We ran r2SCAN on ZrRuIrGa (F-43m, No. 216) and found that its CIELAB lightness L* is 77, its CIE a* is 2, its b* is 9 and its CIELAB chroma is 9.